1. TiCrIrZn (space group F-43m), -1% uniaxial strain along [001]: GGA-PBEsol volumetric mass density 10.80 g cm⁻³, mean NN distance 2.614 Å, shortest Zn nearest-neighbour distance 2.614 Å, longest Zn bond length in the first coordination shell 2.614 Å, mean strain normal to the load axis 0.370 %
2. YAg₄Ga (space group Cmmm): GGA-PBEsol volumetric mass density 8.618 g cm⁻³, mean NN distance 2.738 Å, unit-cell edge length a 5.506 Å, cell parameter along the b axis 9.049 Å, unit-cell edge length c 4.564 Å, avg. 1NN shell distance (Ag site) 2.749 Å
3. BaIn6Si2 (space group P4/mmm): r²SCAN volumetric mass density 6.260 g cm⁻³, mean NN distance 2.947 Å, ⟨dNN⟩ (Si site, 5-fold coordination) 2.809 Å
4. IF5 (space group Cmc21): HSE06+D3 volumetric mass density 3.616 g cm⁻³, mean NN distance 1.863 Å, unit-cell edge length c 8.543 Å, ⟨dNN⟩ (I site, 5-fold coordination) 1.872 Å [lab value: IF5 (C2/c): density 3.75 g/cm³ (273 K)]
5. Zr₂CdN (space group Cmcm): r²SCAN volumetric mass density 7.534 g cm⁻³, mean NN distance 2.378 Å, unit-cell edge length a 3.291 Å, cell parameter along the b axis 18.10 Å, unit-cell edge length c 4.572 Å, ⟨dNN⟩ (Cd site, 2-fold coordination) 2.758 Å
6. Ti₂Fe₂Rh₂SiAl (space group P-4m2): GGA-PBEsol volumetric mass density 7.705 g cm⁻³, mean NN distance 2.527 Å, unit-cell edge length a 4.145 Å, unit-cell edge length c 5.873 Å, ⟨dNN⟩ (Si site, 8-fold coordination) 2.524 Å
7. MgB2SiN4 (space group I-42m): r²SCAN volumetric mass density 3.347 g cm⁻³, mean NN distance 1.700 Å, unit-cell edge length a 4.004 Å, unit-cell edge length c 8.049 Å, ⟨dNN⟩ (B site, 4-fold coordination) 1.656 Å
8. Ba2AuN (space group R3m): r²SCAN volumetric mass density 7.181 g cm⁻³, mean NN distance 2.928 Å, unit-cell edge length a 4.045 Å, unit-cell edge length c 23.77 Å, minimum pair distance r_min around Au sites 3.394 Å
9. Cr3Hf4 (space group I4/mmm): r²SCAN volumetric mass density 11.78 g cm⁻³, mean NN distance 2.736 Å, unit-cell edge length a 3.082 Å, unit-cell edge length c 25.82 Å, ⟨dNN⟩ (Hf site, 14-fold coordination) 3.108 Å
10. germanium(IV) fluoride (space group C2/c): r²SCAN+D3(BJ) volumetric mass density 3.541 g cm⁻³, mean NN distance 1.691 Å, lattice parameter β (conventional cell) 117.0 degrees, ⟨dNN⟩ (Ge site, 4-fold coordination) 1.691 Å [lab value: GeF4 (I-43m): density 3.148 g/cm³ (solid)]
11. InGaAlSb3 (space group P3m1): r²SCAN volumetric mass density 5.120 g cm⁻³, mean NN distance 2.691 Å, unit-cell edge length a 4.449 Å, unit-cell edge length c 10.91 Å, ⟨dNN⟩ (Sb site, 4-fold coordination) 2.727 Å
12. Ti₄Ag₃Au₅ (space group I4mm), I4mm ordered phase, 60% dissimilar pairs: r²SCAN volumetric mass density 12.02 g cm⁻³, mean NN distance 2.799 Å, unit-cell edge length a 4.317 Å, unit-cell edge length c 22.23 Å
13. zinc telluride (space group P6₃/mmc): r²SCAN volumetric mass density 6.763 g cm⁻³, mean NN distance 2.872 Å, unit-cell edge length a 4.056 Å, unit-cell edge length c 6.653 Å, ⟨dNN⟩ (Zn site, 8-fold coordination) 2.986 Å [lab value: ZnTe (F-43m): density 5.51 g/cm³ (300 K)]
14. Ni8N (space group P42/mnm): GGA-PBEsol volumetric mass density 8.887 g cm⁻³, mean NN distance 2.081 Å, unit-cell edge length a 8.289 Å, unit-cell edge length c 2.630 Å, avg. 1NN shell distance (Ni site) 2.323 Å
15. ordered Sr₀.₅Ca₁.₅Ge₃ (space group Pm): r²SCAN volumetric mass density 3.750 g cm⁻³, mean NN distance 2.694 Å, unit-cell edge length a 6.602 Å, cell parameter along the b axis 4.341 Å, unit-cell edge length c 9.948 Å, lattice parameter β (conventional cell) 91.22 degrees
16. SrLaZn2Si2 (space group Pmma): r²SCAN volumetric mass density 4.960 g cm⁻³, mean NN distance 2.719 Å
17. Rb₂CrCl₂Br₂ (space group I4/mmm): GGA-PBEsol volumetric mass density 3.679 g cm⁻³, mean NN distance 2.763 Å, unit-cell edge length a 4.967 Å, unit-cell edge length c 16.60 Å, ⟨dNN⟩ (Cr site, 6-fold coordination) 2.518 Å
18. CoFe₃PtNi (space group Pm): GGA-PBEsol volumetric mass density 11.27 g cm⁻³, mean NN distance 2.425 Å, unit-cell edge length a 4.215 Å, cell parameter along the b axis 2.721 Å, unit-cell edge length c 6.252 Å, lattice parameter β (conventional cell) 99.20 degrees
19. Sc4SnTe4 (space group C2/m): r²SCAN volumetric mass density 5.253 g cm⁻³, mean NN distance 2.920 Å, unit-cell edge length a 13.93 Å, cell parameter along the b axis 4.145 Å, unit-cell edge length c 10.25 Å, lattice parameter β (conventional cell) 120.2 degrees
20. Pd₂Ga (space group C2/m): r²SCAN volumetric mass density 10.63 g cm⁻³, mean NN distance 2.568 Å, unit-cell edge length a 8.384 Å, cell parameter along the b axis 3.882 Å, unit-cell edge length c 5.486 Å, lattice parameter β (conventional cell) 98.81 degrees
21. LaFe₂Zn₂C (space group P4/mmm): r²SCAN volumetric mass density 7.159 g cm⁻³, mean NN distance 2.316 Å, unit-cell edge length a 3.983 Å, unit-cell edge length c 5.751 Å, ⟨dNN⟩ (Fe site, 2-fold coordination) 1.992 Å
22. Cd₃ZnSeTe₃ (space group P3m1): GGA-PBEsol volumetric mass density 5.767 g cm⁻³, mean NN distance 2.681 Å, unit-cell edge length a 4.436 Å, unit-cell edge length c 14.60 Å, ⟨dNN⟩ (Zn site, 4-fold coordination) 2.671 Å
23. InAsS (space group C2/m): r²SCAN+D3(BJ) volumetric mass density 4.650 g cm⁻³, mean NN distance 2.522 Å, unit-cell edge length a 11.97 Å, cell parameter along the b axis 3.753 Å, unit-cell edge length c 7.657 Å, lattice parameter β (conventional cell) 112.9 degrees
24. CsTlAg₂Br₄ (space group I222): GGA-PBEsol volumetric mass density 5.334 g cm⁻³, mean NN distance 2.695 Å, unit-cell edge length a 7.792 Å, cell parameter along the b axis 8.205 Å, unit-cell edge length c 8.498 Å, ⟨dNN⟩ (Ag site, 2-fold coordination) 2.470 Å